Simulation summary

Fe2 Re1 Si3 in Cmmm / HSE12s / magnetic moment: 0.93 μ_B/atom
Fe5 Ta4 Zr1 in P4/mmm, at 6 GPa / r2SCAN meta-GGA / magnetic moment: 0.42 μ_B/atom
As1 Gd3 O7 in C222_1, cell parameters taken from Gd3NbO7 / HSE06 hybrid DFT / magnetic moment: 1.91 μ_B/atom
Br4 K2 Mn1 in I4/mmm / DD-RSH-CAM (remark: not the ground state) / magnetic moment: 0.71 μ_B/atom
Ca1 Co2 Mg1 Si2 in P-3m1, at 9 GPa / SCAN+rVV10 / magnetic moment: 0.17 μ_B/atom
Cu1 F6 Rb1 Sc1 in P312 / HSE06 hybrid DFT / magnetic moment: 0.11 μ_B/atom
Ti2Cu3 in P4/nmm, +2.4% biaxial strain in the (001) plane / r2SCAN+D3(BJ) / magnetic moment: 0.07 μ_B/atom
Ba2 Cu1 Fe1 O3 S1 in P4/nmm / DFT (PBEsol) (remark: doubtful: a reported test of magnetic order or of stability may not show what is said of it) / magnetic moment: 0.56 μ_B/atom
Fe3 Os1 Ta4 in P4/mmm / r2SCAN meta-GGA / magnetic moment: 0.47 μ_B/atom
Os2 Pu1 in P6_3/mmc / r2SCAN meta-GGA / magnetic moment: 1.36 μ_B/atom
Fe1 N5 Nb3 Zr1 in Imm2 / TM / magnetic moment: 0.24 μ_B/atom
zinc-blende manganese telluride, under biaxial strain of +1.5% in the (111) plane, other dimensions fixed / HSE06 hybrid DFT / magnetic moment: 2.50 μ_B/atom
C1 Fe7 In1 N1 in P4_2/mmc / r2SCAN meta-GGA / magnetic moment: 1.68 μ_B/atom
Fe7 Mn1 in Pmmm / OFR2 / magnetic moment: 2.21 μ_B/atom
Fe5 Ni1 Pt4 in P4/mmm, -1.5% strain applied along the [001] axis / HSE12s / magnetic moment: 1.91 μ_B/atom
Cd1 Mn1 Nb1 O6 Zn1 in P1, alternating spin-up and spin-down (010) planes / DFT (PBEsol) / magnetic moment: 0.00 μ_B/atom